Computed values

PBEsol gives AgBi2S3Br in P21/m a shortest Bi–neighbor distance in the first coordination shell of 2.597 Å and a first-shell Bi bond distance (max.) of 3.250 Å. r2SCAN gives SrIn2As2 in P63/mmc (-2.4% [11-20] uniaxial strain) a volume per atom of 28.2 Å³/atom. PET-OMat-S (machine-learned potential) predicts that Ag3PTe4 in I-42m (remark: without LO-TO splitting) has a top zone-centre optical mode of 275 1/cm. PBE predicts that Mg2SnSiO6 in R3 ((10-10) biaxial strain, ε = +1.5%) has a volume per atom of 10.5 Å³/atom. PBE predicts that HfSi4C5 in Cm has a harmonic average of the effective mass of holes over crystal directions of 0.946 m0. PBEsol gives Mn2SiTeO7 in Cm a unit-cell parameter a of 6.320 Å, a b lattice parameter of 8.139 Å, a unit-cell parameter c of 5.070 Å, a ρ of 4.819 g/cm^3, an average nearest-neighbor distance of 1.813 Å and a conventional unit cell angle β of 93.66 °. PBEsol gives Hf2Zr2TiN5 in Immm ((010)-plane biaxial strain: -3%, cell clamped out of plane) an electronic density of states near the Fermi level (within about 0.2 eV) of 0.302 states/eV per atom, a strain energy of 49.87 meV per atom and a half-trace of the in-plane stress tensor (compression negative) of -25.70 GPa. PBE+D3(BJ) gives WMoS2Te2 in P3m1 ((0001) biaxial strain, ε = +1.5%) a computed Eg (direct) of 1.205 eV. r2SCAN gives MnZrSiO5 in P-1 a maximum local spin moment of 4.540 μB. PBE+D3(BJ) gives SbNbAs2Cl2 in P-6m2 a volume per atom of 21.1 Å³/atom. r2SCAN gives CsTlCl3 (cesium thallium trichloride) in Fm-3m a unit-cell parameter a of 11.16 Å, a ρ of 4.240 g/cm^3, an average nearest-neighbor distance of 2.912 Å, a shortest Cl–neighbor distance in the first coordination shell of 2.606 Å and a first-shell Cl bond distance (max.) of 2.974 Å. PBE predicts that SnSiSe4 in Cmmm has a ρ of 5.071 g/cm^3, an average nearest-neighbor distance of 2.546 Å, a unit-cell parameter a of 8.826 Å, a b lattice parameter of 8.972 Å, a unit-cell parameter c of 3.826 Å and an average distance from the Si site to its 6 nearest neighbors of 2.518 Å.